Computed values

HISS run on SrB2C2, (100) film, about 8 Å thick ({110} on the underlying tetragonal axes) finished: VBM depth below vacuum = 4.64 eV
DFT (PBEsol) run on tetragonal ordered SrS0.2Se0.8 in #139, (100) facet, 4.4 Å slab finished: calculated minimum direct band gap = 2.454 eV
DFT (r2SCAN) run on cubic Nb3Al2C in #213, substitutional Cr impurity at the Nb site (Cr_{Nb}), 1/24 substitution finished: unit-cell parameter a = 7.080 angstrom, ⟨d⟩ from the doped site to its 2 NNs = 2.111 angstrom, volumetric strain based on volume per atom = -0.639 %
HISS+SOC run on BiGaO3 in P21/c, (001) surface, 3.8 Å film (remark: doubtful: it includes the strain energy of another functional's geometry) finished: E_surf = 0.30 J/m²
HSE03 run on hexagonal Sr6RhSb2 in #189, (10-10) facet, 22.5 Å slab finished: E_vac − E_F = 2.41 eV
DFT (PBEsol) run on Sr4Se3Te in I4/mmm finished: formation enthalpy = -1.96 eV per atom
PET-OMat-S (machine-learned potential) run on wurtzite boron monophosphide in #186, neutral P self-interstitial (P_{i}), B-rich environment, 36 atoms per supercell finished: defect formation enthalpy ΔH_f = 8.08 eV
SOGGA run on Ba4Ir2O9 in P-3m1, Br substituting for O (5-fold site), 1 in 18 (remark: doubtful: it includes the strain energy of another functional's geometry) finished: substitution energy E_sub = 1.24 eV
optB88-vdW run on cubic Nb15In in #221, neutral antisite In on the Nb sublattice (In_{Nb}) (site 2 of 4), 32 atoms per supercell finished: D(E) averaged from about 0.4 eV below to about 0.4 eV above E_F = 1.047 states/eV per atom
DFT (LDA) run on monoclinic KFeCl4 (potassium tetrachloridoferrate(III)) in #14, (001) facet, 14.6 Å slab finished: net magnetic moment μ = 0.83 μ_B/atom
BLYP run on cubic PuRu3C in #221 finished: D(E) averaged from about 0.4 eV below to about 0.4 eV above E_F = 1.618 states/eV per atom, spin polarisation of the electronic states near the Fermi level = 72.18 %, largest atomic spin magnetic moment = 4.485 μ_B
DFT (r2SCAN) run on tetragonal Cu2CdGeTe4 in #121, substitutional Mg impurity at the Cu site (Mg_{Cu}), 1/8 substitution finished: unit-cell parameter a = 6.237 angstrom, c-axis lattice parameter = 12.11 angstrom, ⟨d⟩ from the doped site to its 4 NNs = 2.775 angstrom, volumetric strain based on volume per atom = 2.673 %